First-principles data

| crystal | system | method | remark | isotropic HFCC of magnesium-25 [MHz] | ²⁵Mg axial hyperfine parameter b (A∥ = a + 2b) [MHz] |
|---|---|---|---|---|---|
| magnesium monoxide | nitrogen-titanium pair (N_O–Ti_Mg), charge -1, spin 1, about C2 symmetry, nucleus: Mg with 1 N at 2.07 Å and 5 O at 2.13 to 2.15 Å, 2.93 Å from the atom with the most spin, mean of 2 alike | DD-PBE0 on HSE06 geometries | the isotropic part lacks core polarization | -0.33 | -0.15 |